PBE0@PBE run on ordered MoS0.25Se1.75 [Cm, No. 8], +1.6% biaxial strain parallel to (100) finished: calculated min. direct gap = 2.364 eV
PBE run on InAl2P3 [P3m1, No. 156], under +1.2% shear between [0001] and [1-100] finished: calculated min. direct gap = 1.747 eV